DFT results

formula	space group	case	method	remark	result
PtSeTe	C2/m	S(Se) defect (site 2 of 2), site fraction 1/12	DFT-LDA	-	average DOS within approximately ±0.4 eV of the Fermi level 0.352 states/eV per atom
Ir5Rh4Co	P4/mmm	-	r²SCAN	doubtful	volume per atom 14 Å³/atom
Al2Fe3Si3	P-1	Na(Fe) defect (8-fold site), site fraction 1/18	r²SCAN	doubtful	cell spin magnetic moment 1 μ_B; largest atomic spin magnetic moment 1.076 μ_B
YSc5InN7	R3m	neutral Y-on-Sc antisite (site 2 of 5), 42-atom cell	r²SCAN	-	calculated largest energy gap near the Fermi level 0.696 eV; calculated energy of the lowest unoccupied state relative to the highest occupied state 0.696 eV
Ni2PtCo3Fe4	Amm2	neutral V(Pt) defect, 50-atom host supercell, chemical potentials taken from the elemental phases	MACE-MPA-0 (machine-learned potential)	-	formation energy 2.2 eV
ScCu8Sn3	P3m1	neutral H interstitial, 36-atom cell	r²SCAN	-	average DOS within approximately ±0.4 eV of the Fermi level 0.331 states/eV per atom
ZnBa2Si3	Fmmm	Mg(Zn) defect, site fraction 1/4	r2SCAN+SOC	doubtful: it includes the strain energy of another functional's geometry	ΔE_sub 0.6 eV
NiAu2In	-	(100) film, about 8 Å thick ({110} on the underlying tetragonal axes), with Sn for the outermost In	GGA-PBEsol	-	⟨d_NN⟩ 2.717 Å; out-of-plane distance between the outermost atoms 6.746 Å; nearest-neighbour separation between a substitutional atom and the host film 2.858 Å
YAl	Pm-3m	(110) surface, 5.0 Å film	r2SCAN+rVV10	-	work function Φ 3.2 eV
BaZn2Sb2	-	(100) film, about 13 Å thick (on the ordered crystal's own axes), with Cd for the outermost Zn	GGA-PBEsol	-	work function Φ 3.8 eV
W2TaZrC4(100) slab	P21/m	11.9 Å thick layer	GGA-PBEsol	-	calculated band gap 0.0 eV
AlZn2PdY4(10-10) slab	R-3m	7.2 Å thick layer	HSEsol	-	calculated band gap 0.0 eV
ordered Al0.75Ga0.25B2	Fmmm	-	OFR2	-	calculated band gap 0.0 eV
ZnSn3O4	Amm2	isolated sheet, thickness of 3 layers	r²SCAN	doubtful	E_vac − E_VBM 4.0 eV
Ni3Sc2Si(10-10) slab	P63/mmc	4.3 Å thick layer	PET-OMat-S (machine-learned potential)	-	specific surface energy 1.6 J/m^2
Ga5InSr5	P-6m2	La(Sr) defect (5-fold site), site fraction 1/15	HSE	-	average DOS within approximately ±0.4 eV of the Fermi level 0.421 states/eV per atom